{"formula": "θ-TaN", "case": "substitutional vanadium on the Ta site, site fraction 1/18", "xc": "HSE12s", "density of states within about 0.4 eV of the Fermi level [states/eV per atom]": 0.028}
{"formula": "A15 Nb3Ge", "sg": "Pm-3n", "case": "Ni substituting for Nb, 1 in 24", "xc": "HISS", "density of states within about 0.4 eV of the Fermi level [states/eV per atom]": 0.652}
{"formula": "LaNiCu11", "sg": "P-1", "case": "neutral H interstitial, 26-atom cell", "xc": "r²SCAN", "density of states within about 0.4 eV of the Fermi level [states/eV per atom]": 0.351}
{"formula": "Ga4Au3La2Mg", "sg": "P-4m2, #115", "case": "neutral C at an interstitial site (C_i), 30 atoms per supercell", "xc": "BEEF-vdW", "density of states within about 0.4 eV of the Fermi level [states/eV per atom]": 0.470}